Q: What does r2SCAN ΔSCF on r2SCAN+rVV10 geometries give for a Co atom (bonded to H, 4 C and Co, and to Rh of the surface) of intact adsorbed dicobalt hexacarbonyl tert-butylacetylene on Rh(111) (clean surface) (1.01 nm⁻² coverage) (remark: not checked against measurements; partly dissociated, with a bond stretched by over 18%; at best metastable, as a reacted form is lower; less sure for a transition metal in a compound)?
A: The core-level Co 2p3/2 binding-energy shift (relative to Co bonded to 5 C and Co in gaseous CCTBA, after adding the adsorbate-free surface's work function) is -2.95 eV, the initial-state part of the Co 2p3/2 shift (relative to Co bonded to 5 C and Co in gaseous CCTBA, after adding the adsorbate-free surface's work function) is -0.63 eV and the final-state (screening) part of the Co 2p3/2 shift (relative to Co bonded to 5 C and Co in gaseous CCTBA, after adding the adsorbate-free surface's work function) is -2.32 eV.

Task: estimate the r²SCAN result for the substitutional-interstitial Ti-H pair (Ti on the Ru site) in hexagonal ruthenium (space group P6_3/mmc) (96-atom host supercell) (remark: not checked against measurements; only an order of magnitude, with no vibrational entropy).
Answer: log10 of the equilibrium association constant K = [XY]/([X][Y]) in dilute solution at 100 °C (pair and free-solute concentrations per host atom) 3.1 and log10 of the equilibrium association constant K = [XY]/([X][Y]) in dilute solution at 400 °C (pair and free-solute concentrations per host atom) 2.1

Task: estimate the r2SCAN ΔSCF on HSE06+D3(BJ) geometries result for an O atom (bonded to 1 H at 0.96 Å and 1 Al at 1.76 Å with an angle of 111°; 2.9 Å from the defect's centre; 0.9 Å into the amorphous Al2O3 from the interface) at an O dangling bond (backed by one Al) (charge -1; 1.7 Å into the amorphous Al2O3 from the interface) in a stack of amorphous Al2O3 on monolayer WSe2 (remark: atoms' shifts narrowly missed their lab check; one small model of the interface; includes a wider rearrangement of the stack; a bond of the stack has broken; the defect has rebonded away from its first site).
Answer: O 1s BE shift vs. the same atom without the defect -3.59 eV

Q: What does HSE06 give for the Y_Hf–Sr_Hf center in o-hafnium oxide (space group Pca2_1) (charge 0, spin 1/2, about C1 symmetry, nucleus: O with 2 Hf at 2.06 Å, 1 Y at 2.25 Å and 1 Sr at 2.86 Å, 2.61 Å from the atom with the most spin) (remark: a lower, rearranged state exists; the electron may be partly the host's own)?
A: The integrated p spin density inside the atomic PAW sphere is 0.051 electrons.

Q: What does DD-PBE0 on HSE06 geometries give for Be_Al in alpha-alumina (charge +2, spin 3/2, about C3 symmetry, nucleus: Al with 6 O at 1.85 to 1.97 Å, 3.41 Å from the atom with the most spin, mean of 3 alike) (remark: the isotropic part lacks core polarization)?
A: The isotropic hyperfine parameter a for ²⁷Al is -1.47 MHz and the b(²⁷Al) = (A∥ − A_iso)/2 is 0.20 MHz.

Q: What does PBEsol give for polar o-Hf0.5Zr0.5O2 co-doped on the cation sublattice with Zn (6.25%) and W (6.25%) (σ = 0, Hf14Zr14Zn2W2O64 SQS (one configuration), monodomain, direction 1 = longest axis, direction 3 = +P defined from the fluorite structure) (remark: not checked against measurements)?
A: The piezoelectric strain constant d33 is -2.1 pm/V, the piezoelectric strain constant d31 is -5.0 pm/V, the piezoelectric strain constant d32 is -2.0 pm/V, the piezoelectric strain constant d15 is -3.8 pm/V, the piezoelectric strain constant d24 is 9.3 pm/V and the effective thin-film piezoelectric constant d33,f, clamped in plane, along c is -4.16 pm/V.

Q: What does ωB97X-D3(BJ) give for the product complex of the gas-phase protolysis Ir(CH3O)F5 + CH3OH → Ir(CH3O)2F4 + HF (quartet)?
A: The S_rel (298 K, 1 bar, separated reactants as zero) is -145.8 J/(mol K), the Σq_Hirshfeld (atoms of reactant 1) is -0.28 e and the spin density summed over the first reactant's atoms is 2.38.

Q: What does r2SCAN with half a core hole give for an O atom (neighbours Ga at 1.79 Å (which has 4 O), Ga at 1.95 Å (5 O), Zn at 1.97 Å (4 O)) in amorphous 1:4:1 indium-gallium-zinc oxide (quenched sample no. 6, free of defects, convolved with a 1 eV broadening function, energies calibrated on the observed peak of ZnO) (remark: such values missed their lab check; a learned potential made the glass)?
A: The leading-edge position of the O K-edge XAS at σ_abs = 0.25 Mb is 532.48 eV, the O K-edge absorption centroid position in the 528–548 eV window is 539.31 eV, the position of the 1st of 4 absorption peaks at the O K edge is 535.1 eV, the O K-edge absorption peak energy (2nd of 4 peaks) is 536.9 eV, the photon energy at the 3rd of 4 O K-edge absorption maxima is 539.5 eV and the energy position of peak 4 of 4 in the O K-edge X-ray absorption near-edge structure is 542.2 eV.